Computed values

crystal; space group; system; method; remark; result; measured
SrBi2S4; Cmcm; -; B3PW91; -; "theoretical largest eigenvalue gap in the neighborhood of the Fermi level 2.011 eV; theoretical E_gap (HOMO-LUMO) 2.011 eV"; -
Ba2SrB2O6; R-3m; Ga substituting for B, 1 in 8; DFT (PBEsol); -; "theoretical largest eigenvalue gap in the neighborhood of the Fermi level 3.334 eV; theoretical E_gap (HOMO-LUMO) 3.334 eV"; -
PbSn2ZnS4; Cm; -; HSE06 hybrid DFT; -; "theoretical largest eigenvalue gap in the neighborhood of the Fermi level 1.618 eV; theoretical E_gap (HOMO-LUMO) 1.618 eV"; -
Al5P2As2Sb; R3m; C substituting for P (site 1 of 2), 1 in 8; vdW-DF; doubtful: the moment doesn't fit the electron count, so bands are partly filled on this k-mesh; "theoretical largest eigenvalue gap in the neighborhood of the Fermi level 0.450 eV; theoretical E_gap (HOMO-LUMO) 0.000 eV"; -
La2LuScO6; P-6m2; Cl substitutional on O (Cl_O) (next to 3 Lu), sublattice concentration 1/24; HSE06 hybrid DFT; doubtful: the cell, or its vacuum, may be too small for this result; "theoretical largest eigenvalue gap in the neighborhood of the Fermi level 2.325 eV; theoretical E_gap (HOMO-LUMO) 1.859 eV"; -
ordered Sn0.75Ge0.25O2; C222; neutral Sn vacancy (V_Sn) (site 1 of 2), 36 atoms per supercell; HISS; doubtful; theoretical largest eigenvalue gap in the neighborhood of the Fermi level 1.717 eV; -
BaGd2PdO5; P4/mbm; -; HSE06 hybrid DFT; -; "theoretical largest eigenvalue gap in the neighborhood of the Fermi level 4.102 eV; theoretical E_gap (HOMO-LUMO) 4.102 eV; largest local magnetic moment (spin contribution) 6.918 μB"; -
ordered Cd0.25Zn0.75S0.75Te0.25; R3m; neutral Cd-on-Zn antisite defect (Cd_Zn), 32 atoms per supercell; DD-r2SCANH; -; "theoretical largest eigenvalue gap in the neighborhood of the Fermi level 2.367 eV; theoretical E_gap (HOMO-LUMO) 2.367 eV"; -
Sc4C3; I-43d; Ti substitutional on Sc (Ti_Sc), sublattice concentration 1/32; r2SCAN+SOC; -; "theoretical largest eigenvalue gap in the neighborhood of the Fermi level 0.571 eV; theoretical E_gap (HOMO-LUMO) 0.000 eV"; -
cubic perovskite SrSiO3; -; Ir substitutional on Si (Ir_Si), 25% Ir doping; DD-r2SCANH; doubtful: the run may have ended in a false, metastable or unconverged electronic or spin state; "theoretical largest eigenvalue gap in the neighborhood of the Fermi level 3.518 eV; theoretical E_gap (HOMO-LUMO) 0.000 eV; largest local magnetic moment (spin contribution) 0.551 μB"; -
perovskite ZnGeO3; Pnma; Se substitutional on Zn (Se_Zn), sublattice concentration 1/8; r2SCAN0; doubtful; theoretical largest eigenvalue gap in the neighborhood of the Fermi level 2.833 eV; -
orthorhombic BaSi2; Pnma; Mn substitutional on Si (Mn_Si) (site 2 of 3), sublattice concentration 1/16; HSE06 hybrid DFT; -; "theoretical largest eigenvalue gap in the neighborhood of the Fermi level 0.562 eV; theoretical E_gap (HOMO-LUMO) 0.562 eV; net spin magnetic moment per cell 5 μB; largest local magnetic moment (spin contribution) 4.370 μB"; undoped BaSi2 (orthorhombic BaSi2 type, Pnma): band gap = 1.3 eV (300 K, indirect)
SrCaCu2F8; I-4; -; HSE06 hybrid DFT; doubtful; theoretical largest eigenvalue gap in the neighborhood of the Fermi level 4.958 eV; -
ordered Ba0.8Ca0.2F2; I4/m; neutral Ca-on-Ba antisite defect (Ca_Ba), 30 atoms per supercell; DD-r2SCANH; -; "theoretical largest eigenvalue gap in the neighborhood of the Fermi level 11.46 eV; theoretical E_gap (HOMO-LUMO) 11.46 eV"; -
SrCaGe; F-43m; Na substituting for Ca, 1 in 8; HSE06 hybrid DFT; doubtful; "theoretical largest eigenvalue gap in the neighborhood of the Fermi level 0.627 eV; net spin magnetic moment per cell 1 μB"; -
LaTaO4; Cmc21; Cd substituting for Ta, 1 in 4; DFT (PBEsol); -; "theoretical largest eigenvalue gap in the neighborhood of the Fermi level 3.097 eV; theoretical E_gap (HOMO-LUMO) 0.056 eV"; -